Within DFT-PBEsol, CaLaPbSn5 (space group Pmmm, orthorhombic) (2/2 superlattice) is found to have a D(E) averaged from about 0.4 eV below to about 0.4 eV above E_F of 0.471 states/eV per atom.

C2SiV (space group P63mc, hexagonal) was studied in vdW-DF-cx, where its D(E) averaged from about 0.4 eV below to about 0.4 eV above E_F equals 0.540 states/eV per atom.

TaNbC (space group P3m1) was studied in DFT-r2SCAN, where its D(E) averaged from about 0.4 eV below to about 0.4 eV above E_F equals 0.309 states/eV per atom.

AgAuNi2Pd2Sn2 (space group P3m1) (2 + 2 superlattice) was studied in DFT (LDA), where its D(E) averaged from about 0.4 eV below to about 0.4 eV above E_F equals 0.490 states/eV per atom.

Within DFT-PBE, AsBiLi2Mg2 (space group Pmm2, orthorhombic) (3/3 superlattice) is found to have a D(E) averaged from about 0.4 eV below to about 0.4 eV above E_F of 0.134 states/eV per atom.

BaP2 (space group P6/mmm, hexagonal) was studied in PBE+SOC, where its D(E) averaged from about 0.4 eV below to about 0.4 eV above E_F equals 0.447 states/eV per atom.

Within DFT (LDA), ordered TiMo0.5W0.5Se4 (space group P-6m2, hexagonal) (1/1 superlattice) is found to have a D(E) averaged from about 0.4 eV below to about 0.4 eV above E_F of 0.343 states/eV per atom.

Pd (space group Fm-3m) was studied in DFT-PBE (remark: doubtful), where its D(E) averaged from about 0.4 eV below to about 0.4 eV above E_F equals 1.686 states/eV per atom.

Within DFT-PBE, heazlewoodite-type Ni3Se2 is found to have a D(E) averaged from about 0.4 eV below to about 0.4 eV above E_F of 0.487 states/eV per atom.

Within DFT-PBE, Al2HfSb2V (space group F222, orthorhombic) is found to have a D(E) averaged from about 0.4 eV below to about 0.4 eV above E_F of 0.521 states/eV per atom.

Within DFT-PBE, Al2GaSb4Ti (space group P-4m2, tetragonal) (remark: doubtful) is found to have a D(E) averaged from about 0.4 eV below to about 0.4 eV above E_F of 0.416 states/eV per atom and a near-E_F spin polarization of 86.29 %.

Within DFT-r2SCAN, AlIrMo6 (space group Pm-3, cubic) (1/1 superlattice) (remark: doubtful) is found to have a D(E) averaged from about 0.4 eV below to about 0.4 eV above E_F of 0.797 states/eV per atom.

Within SCAN, SnPbGeSi (space group P-4m2) (4 + 4 superlattice) (remark: doubtful: the k-mesh, or the interpolation on it, may be too coarse) is found to have a D(E) averaged from about 0.4 eV below to about 0.4 eV above E_F of 0.081 states/eV per atom.

Within DFT-PBE, AsCrNbPW2 (space group P4mm, tetragonal) (1/1 superlattice) is found to have a D(E) averaged from about 0.4 eV below to about 0.4 eV above E_F of 0.577 states/eV per atom.

Within DFT-PBEsol, ordered Zr0.5Ti0.5N (space group P4/mmm, tetragonal) (1/1 superlattice) is found to have a D(E) averaged from about 0.4 eV below to about 0.4 eV above E_F of 0.409 states/eV per atom.

ZrTaSi2 (space group Pmn21) was studied in DFT-PBE, where its D(E) averaged from about 0.4 eV below to about 0.4 eV above E_F equals 0.452 states/eV per atom.

Within DFT-r2SCAN, ordered Hf0.5Zr0.5V2 (space group Pmma, orthorhombic) (2/2 superlattice) is found to have a D(E) averaged from about 0.4 eV below to about 0.4 eV above E_F of 1.755 states/eV per atom.

Al2Sb2ScV (space group F222, orthorhombic) was studied in DFT-PBEsol, where its D(E) averaged from about 0.4 eV below to about 0.4 eV above E_F equals 0.602 states/eV per atom.

B2 CuPd (space group Pm-3m, cubic) (1/1 superlattice) was studied in RPBE (remark: doubtful), where its D(E) averaged from about 0.4 eV below to about 0.4 eV above E_F equals 0.644 states/eV per atom.

Within DFT-PBEsol, ordered Hf0.25Zr0.25Ti0.5Ge (space group P2/m, monoclinic) (2/2 superlattice) is found to have a D(E) averaged from about 0.4 eV below to about 0.4 eV above E_F of 0.535 states/eV per atom.

CNTaZr (space group P4/mmm, tetragonal) was studied in DFT (LDA), where its D(E) averaged from about 0.4 eV below to about 0.4 eV above E_F equals 0.326 states/eV per atom.

Within DFT-PBE, FeNiPdPt (space group Pmmm, orthorhombic) is found to have a D(E) averaged from about 0.4 eV below to about 0.4 eV above E_F of 0.934 states/eV per atom, a near-E_F spin polarization of -51.82 % and a max. atomic spin moment m_s of 3.223 μ_B.

CoFeMn2Ni2Pt2 (space group P4mm, tetragonal) (2/2 superlattice) was studied in DFT-PBE, where its D(E) averaged from about 0.4 eV below to about 0.4 eV above E_F equals 1.024 states/eV per atom, its near-E_F spin polarization equals -34.13 % and its max. atomic spin moment m_s equals 3.429 μ_B.

ordered NiCuAl0.5In0.5 (space group P3m1, trigonal) (1/1 superlattice) was studied in DFT-PBEsol, where its D(E) averaged from about 0.4 eV below to about 0.4 eV above E_F equals 0.612 states/eV per atom.

Within DFT (LDA), GaPV2 (space group P63/mmc, hexagonal) is found to have a D(E) averaged from about 0.4 eV below to about 0.4 eV above E_F of 0.645 states/eV per atom.

TiNbSi2 (space group Immm) was studied in DFT-PBE, where its D(E) averaged from about 0.4 eV below to about 0.4 eV above E_F equals 0.523 states/eV per atom.

WAl5 (space group P6322) was studied in WC, where its D(E) averaged from about 0.4 eV below to about 0.4 eV above E_F equals 0.175 states/eV per atom.

ordered HfTa0.5Nb0.5CN (space group R3m, rhombohedral) (1/1 superlattice) was studied in DFT-PBE, where its D(E) averaged from about 0.4 eV below to about 0.4 eV above E_F equals 0.310 states/eV per atom.

Within PBE+D3, BiGaInSb (space group R3m, rhombohedral) (2/2 superlattice) is found to have a D(E) averaged from about 0.4 eV below to about 0.4 eV above E_F of 0.096 states/eV per atom.

Ti2TaNbCu2Ru2 (space group Pmm2) (2 + 2 superlattice) was studied in DFT (LDA), where its D(E) averaged from about 0.4 eV below to about 0.4 eV above E_F equals 0.736 states/eV per atom.

Within SCAN, Ge2PdPt (space group Pmc21, orthorhombic) is found to have a D(E) averaged from about 0.4 eV below to about 0.4 eV above E_F of 0.270 states/eV per atom.

half-Heusler MgCuSb (space group F-43m) was studied in SCAN, where its D(E) averaged from about 0.4 eV below to about 0.4 eV above E_F equals 0.127 states/eV per atom.